Calculated properties

| formula | case | method | remark | dopant or impurity segregation energy, bulk Ru substitutional site as zero (negative if trapped) [eV] |
|---|---|---|---|---|
| Ge at the (21-31) twin boundary in hcp Ru | substituting on the most open Ru site, one solute atom per 0.93 nm² | r2SCAN meta-GGA | this method missed its lab check | -0.84 |